Task: estimate the rev-vdW-DF2 result for on Ir(100), the step Ir(cyclo-CCHCHCHCH)(CO)2(a) → Ir(CO)2(a) + cyclo-CCHCHCHCH(a).
Answer: breaking Ir-C bond distance at the TS 2.88 Å, magnitude of the imaginary frequency at the transition state in the rigid-slab approximation 58 1/cm, transition-state net Bader charge of the adsorbate -0.36 e and change in forward activation energy on including zero-point energy -0.03 eV